Calculated properties

[AM05] KCdBiCl6 (potassium cadmium bismuth chloride) (space group P312), (11-20) surface, 3.5 Å film (remark: doubtful: it includes the strain energy of another functional's geometry): surface energy σ = 0.18 J m⁻²